PbCO3 (P212121) | r²SCAN | magnetic moment: 0.00 μB per atom
Fe2 H9 Zr3 (P2/m, monoclinic) | r²SCAN | largest atomic moment: 1.34 μB | magnetisation: 0.00 T | size of the spin polarisation at Fermi level: 0.0 % | lead of parallel spins over the best other order: -22 meV per magnetic atom